Computed values

4H-silicon carbide, Na dopant on a Si site, 4H polytype, quasi-cubic (k) Si site, neutral, 3 unpaired electrons, 1e20 defects/cm³; PBEsol (partly with r2SCAN force constants) + T-matrix and Boltzmann transport (remark: the same calculation in r2SCAN missed its lab check; leaves out scattering by the defect's spin or reorientation; the change in the bonds probably reaches beyond the atoms calculated; from a small supercell, whose images affect the defect strongly); phonon thermal conductivity normal to the c-axis at room temperature 174 W/(m K); lattice thermal conductivity along the c axis at room temperature 154 W/(m K)